Compound; Space group; System; lab value; Functional; Remark; Result
SnCaC2O6; R-3; (0001) in-plane biaxial strain of -1.5%; -; HSE06; -; "calculated minimum direct band gap 4.662 eV; hole effective mass (harmonic mean over directions) 3.103 m₀; ΔE vs. the undeformed cell 2.235 meV atom⁻¹; average in-plane normal stress (+ tensile, − compressive) -1.627 GPa"
TaSr6O8; Fm-3m; (001)-plane biaxial strain: -3%, cell clamped out of plane; -; revTPSS; -; near-Fermi-level density of states (DOS, window half-width ≈ 0.4 eV) 0.312 states/eV per atom
ordered InZrSe1.5S1.5; Pm; -; -; MACE-MPA-0 (machine-learned potential); without LO-TO splitting; highest optical phonon frequency at Γ 257 1/cm
C4H10N2O4; P212121; external pressure of 2 GPa; -; PET-MAD-S 1.6+D3(BJ) (machine-learned potential); without LO-TO splitting; highest optical phonon frequency at Γ 3577 1/cm
Sn3P4; P-43m; (111) in-plane biaxial strain of +0.8%; -; PBEsol; -; "optical absorption threshold at 10 per micron 1.450 eV; reflectance R at λ = 589 nm 48.74 %; 589 nm refractive index 4.780; k at 589 nm 1.971; 193 nm refractive index 0.938; k at 193 nm 2.445"
NiAs-type magnesium telluride; P63/mmc; uniaxial strain ∥ [1-100]: -1%; unstrained MgTe (wurtzite, P63mc): density = 3.85 g/cm³; HSE06; -; "cell parameter along the c axis 6.839 Å; volumetric mass density 4.869 g/cm3; average nearest-neighbor distance ⟨dNN⟩ 2.947 Å; shortest Mg–X distance (X in the first shell) 2.947 Å; d_max from Mg to its first coordination shell 2.965 Å; mean lateral strain ε_lat 0.245 %"
Ag5Pt3; Cmmm; -; -; HSE06; -; calculated Eg 0.00 eV
LuYCl2Br4; C2; -; -; optB88-vdW; -; atomic volume 32.0 Å3/atom
ordered Zr0.5Ti0.5PdSi2; Pm; (001) in-plane biaxial strain of -1.5%; -; r2SCAN; -; "near-Fermi-level density of states (DOS, window half-width ≈ 0.2 eV) 0.396 states/eV per atom; ΔE vs. the undeformed cell 4.067 meV atom⁻¹; average in-plane normal stress (+ tensile, − compressive) -2.757 GPa"
ordered Hf0.5Ti0.5O2; Pmmn; -; -; PBEsol; -; atomic volume 10.2 Å3/atom
Pt4Mg2B; Cmmm; (001) in-plane biaxial strain of -3%; -; MS-PBEl; -; near-Fermi-level density of states (DOS, window half-width ≈ 0.2 eV) 0.301 states/eV per atom
Pt2TiS2Se4; P3m1; external pressure of 0.5 GPa; -; rVV10; -; bulk modulus B 52 GPa
ordered Cd0.5Hg0.5S0.5Se0.5; Ima2; (001) in-plane biaxial strain of +1%; -; r2SCAN; -; "lattice parameter a 8.624 Å; b 8.614 Å; cell parameter along the c axis 11.90 Å; volumetric mass density 6.371 g/cm3; average nearest-neighbor distance ⟨dNN⟩ 2.592 Å; shortest Hg–X distance (X in the first shell) 2.586 Å"
BiFeO4; I41/a; -; -; HSE06; doubtful; ΔHf -1.00 eV atom⁻¹
AgMgInTe3; Cm; -; -; MACE-MPA-0 (machine-learned potential); -; bulk modulus B 34 GPa
C4H5NO4Se; P-1; -; -; HSE06+D3(BJ); -; CBM effective mass 2.20 m₀